Simulation summary

Calculations on Sc2RuAu (#123) with r²SCAN yield a ρ_calc of 9.034 g/cc and a mean distance to the closest neighbouring atom of 2.817 angstrom. With GGA-PBEsol, we obtain for Cu4InSn2Sb (#25) a ρ_calc of 8.505 g/cc, a mean distance to the closest neighbouring atom of 2.575 angstrom, a unit-cell parameter a of 3.733 angstrom, a lattice parameter b of 4.027 angstrom, a lattice parameter c of 9.457 angstrom and a ⟨dNN⟩ (Cu site, 9-fold coordination) of 2.716 angstrom.